DFT results

| formula | space group | case | functional | remark | result |
|---|---|---|---|---|---|
| TiNbAl6 | C2/m | Ge substituting for Al (next to 8 Al, 1 Nb and 3 Ti), 1 in 18 | r²SCAN | - | electronic density of states near the Fermi level (within about 0.4 eV) 0.255 states/eV per atom |
| Li$_3$Ag$_3$Cl$_5$Br | P3m1 | neutral interstitial Ag, supercell size: 36 atoms, reference: pure elements | GGA-PBEsol | - | energy of formation 1.90 eV |
| ZnMn2S4 | Fd-3m | - | GGA-PBE | - | atomic volume 16.8 A^3/atom |
| (010)-oriented YSc$_2$In$_2$N$_5$ surface | Imm2 | 9.2 Å thin film | r²SCAN | - | ionization potential (IP) 4.03 eV |
| gadolinium monoantimonide (GdSb) | - | (001)-oriented slab, approximately 9 Å thick, with La on the outermost Gd sites | LDA | - | magnetic moment per atom 1.17 μ_B/atom |
| MnFe3 | R-3m | (11-20) surface, 4.8 Å film | GGA-PBEsol | doubtful | surface formation energy 3.50 J m-2 |
| InGaPAs | Pmn21 | (100) surface, 8.3 Å film | PW91 | - | ionization potential (IP) 5.21 eV |
| titanium monosilicide (TiSi) | - | (010)-oriented slab, approximately 7 Å thick, with C on the outermost Si sites | AM05 | - | E$_{vac}$ − E$_F$ 2.29 eV |